TiSiO4 in Cmmm, (100) surface, 6.3 Å film by HSEsol -> calculated VBM–CBM gap 4.82 eV